Computed values

crystal  space group  case  method  remark  result
CoCp(CO)2 adsorbed on bare bixbyite Y2O3(111)  -  coverage 0.52 per nm², intact  ωB97M-V//r2SCAN+rVV10  not checked against measurements  adsorption energy, defined as E(adsorbate/surface) − E(surface) − E(free adsorbate) -1.98 eV
diamond-cubic Ge  No. 227  substitutional silicon atom (SiGe), at the measured lattice, charge 0, atom: Ge with 1 Si at 2.41 Å and 3 Ge at 2.45 Å, 2.4 Å from the defect  PBEsol ΔSCF on r2SCAN geometries  such values missed their lab check; one k-point can split like atoms by about 0.3 eV  change in germanium 2p binding energy from its perfect-crystal value 0.00 eV
gaseous SnOI  -  name: iodooxotin  ωB97M-V//ωB97X-D3(BJ)  not checked against measurements; probably a little low, as the bonds to iodine come out too short  vertical EA 2.78 eV; VDE (anion) 3.53 eV
reaction of AlH(CH3)2 with SiH2Cl2 to form Al(SiHCl2)(CH3)2 and H2 in the gas phase  -  -  ωB97X-D3(BJ)  -  r(Al–H) of the reacting bond in the first reactant 1.59 Å; MBO of the reacting Al–H bond in reactant 1 0.94; atomic charge of Al in the first reactant from Hirshfeld population analysis 0.55 e; d(H–Si) of the reacting bond in the second reactant 1.47 Å; Mayer bond order of the second reactant's reacting hydrogen–silicon bond 0.94
CsCl-type AlRu  -  sulfur substitutional on aluminum (SAl)  RPBE  not checked against measurements  elastic dipole P, with Pij = P δij (positive for expansion of the host) -3.1 eV
AlN  P63mc  I2 stacking fault on (0001), under 3% compressive strain along the plane's normal, counting the work against that constant stress  PBEsol on r2SCAN geometries  -  −eΔφ across the fault, going toward the cation face (φ = electrostatic potential) -0.766 eV
am-InGaZnO4  -  Ga atom (neighbours O at 1.85, 1.85 and 1.86 Å; H at 1.63 Å; nearest metal Zn at 3.17 Å; 1.63 Å from the defect) at an O vacancy holding one H (charge +1; as H on metal; the missing O was bonded to 2 Ga and 1 Zn; nearest metals Ga at 1.8 Å, Zn at 2.0 Å, Ga at 2.8 Å, Zn at 3.2 Å and In at 3.3 Å)  DFT (r2SCAN)  such values missed their lab check; a learned potential made the glass  ⁷¹Ga C_Q -5.6 MHz; electric field gradient asymmetry parameter 0.67
clean Si(001)-2×1  -  reaction SiH3CH3(g) → SiH2CH3* + H* (dissociative adsorption; SiH2CH3 goes to the Si atom and H to the Ga atom) at the two atoms of one dimer (bare Si and bare Ga), 2.36 nm² cell  transition-state theory on r2SCAN+rVV10  this method missed its lab check on barriers; a lower path may exist  common logarithm of the barrier-crossing frequency per free site, in s⁻¹, from the gas at 1 Torr and 400 °C 1.0; common logarithm of the barrier-crossing frequency per free site, in s⁻¹, from the gas at 1 Torr and 600 °C 1.4; common logarithm of the barrier-crossing frequency per free site, in s⁻¹, from the gas at 1 Torr and 800 °C 1.6; common logarithm of the barrier-crossing frequency per free site, in s⁻¹, from the gas at 1 Torr and 1000 °C 1.9; log₁₀ of the first-order rate constant for reaction from the adsorbed state, in s⁻¹, at 400 °C 7.7; log₁₀ of the first-order rate constant for reaction from the adsorbed state, in s⁻¹, at 600 °C 8.8